{"formula": "Pb3MgS2SeTe", "sg": "I4mm", "case": "-0.8% uniaxial strain parallel to [110]", "xc": "MS1", "median optical transition energy E_med [eV]": 3.007}